Task: estimate the HSE06 hybrid DFT result for YMoN₃ (space group P2₁/m).
Answer: mean electron mass 0.83 m_e